1. the gas-phase ion-pair formation e⁻ + Cu(nacnac)(NH3) → Cu(NH3)⁻ (as loosely held pieces) + nacnac⁺ (rearranged) + e⁻, nacnac: N,N'-dimethyl-2,4-pentanediiminato: r2SCAN-D4//ωB97X-D3(BJ) (remark: not checked against measurements) thermochemical reaction threshold ΔE(0 K) 7.53 eV
2. gas-phase electron-impact dissociative ionization of NbF5·py to NbF4·py⁺ + a neutral F atom, with 2 electrons outgoing, py: pyridine: r2SCAN-D4//ωB97X-D3(BJ) (remark: not checked against measurements) thermochemical reaction threshold ΔE(0 K) 12.16 eV